Within DD-PBE0, interstitial O in a-InGaZnO₄ at a reduced density of 4.75 g/cm³ (at a site where it rests at charge 0 as a peroxide ion, with O bonded to Ga at 1.90 Å, Ga at 1.95 Å, and O bonded to Zn at 2.07 Å, In at 2.33 Å, Fermi level at the conduction band minimum, against ½O2) (remark: a learned potential made the glass; not checked against measurements, and a related check on crystals missed; a single hole may be bound too weakly; one site in one model) is found to have a charged-state formation energy (q = -1) of -0.57 eV.
Within binary-encounter-Bethe (BEB) theory on Hartree-Fock orbitals with an ωB97M-V threshold, gaseous NH2F (name: fluoroamine) (remark: not checked against measurements) is found to have a peak total electron-impact ionisation cross-section of 3.55 Å² and an E(σ_max) for electron-impact ionization of 102 eV.
the first transition state in the aqueous oxidation of the Si-Si bond of SiH(OSiH3)(SiH3)-SiH3 (a cluster model of silicon's native oxide) by H2O2 (3 further explicit waters, etchant at 1 mol/L, multistep oxidation; at this point: Si-O forms and 2 H transfers) was studied in B3LYP-D4/C-PCM, where its Si-Si bond distance (bond to the leaving group) equals 2.360 Å, its imaginary frequency magnitude equals 486 cm^-1, its length of the partially formed Si-O bond equals 1.960 Å and its attack angle relative to the bond to the leaving group equals 86 °.
H at an interstitial site in a-In₂O₃ (sample #2, 180 atoms) was studied in DD-PBE0 + transition-state theory with r2SCAN prefactors (remark: a learned potential made the glass; the activation energy is too high, to judge by measurements), where its log10(D [cm²/s]) (q = +1, T = 100 °C) equals -17.8, its log10(D [cm²/s]) (q = +1, T = 200 °C) equals -14.3, its log10(D [cm²/s]) (q = +1, T = 300 °C) equals -12.1 and its log10(D [cm²/s]) (q = +1, T = 400 °C) equals -10.6.